{"compound": "gallium arsenide", "system": "Ga-O pair (Ga(As)–O(As)), charge 0, spin 1/2, about C1 symmetry, nucleus: As with 4 Ga at 2.45 to 2.50 Å, 4.04 Å from the atom with the most spin", "method": "HSE06", "remark": "the isotropic part lacks core polarization; in a test radical the isotropic part was over 25% off the all-electron value", "A_iso(⁷⁵As) [MHz]": 68.9, "axial hyperfine interaction parameter b for ⁷⁵As (where A∥ = a + 2b) [MHz]": 21.7}
{"compound": "alpha-quartz silica", "system": "As-Zr pair (As(Si)–Zr(Si)), charge 0, spin 1/2, about C1 symmetry, nucleus: As with 4 O at 1.72 to 1.86 Å, part of the defect and with the most spin", "method": "HSE06", "remark": "this charge is never the stable one; the isotropic part lacks core polarization; in a test radical the isotropic part was over 25% off the all-electron value", "A_iso(⁷⁵As) [MHz]": 4015, "axial hyperfine interaction parameter b for ⁷⁵As (where A∥ = a + 2b) [MHz]": 106}